Computed values

InGaZnO4 with an amorphous structure, O atom (bonded to 1 In, 1 Ga and 1 Zn; 3.24 Å from the defect) at an O vacancy (charge 0; the missing O was bonded to 3 In and 1 Ga; nearest metals In at 1.9 Å, In at 2.0 Å, In at 2.5 Å, Ga at 2.5 Å and Ga at 2.9 Å)
functional: LAK on r2SCAN geometries
remark: such values missed their lab check; a learned potential made the glass
C_Q(¹⁷O): -4.50 MHz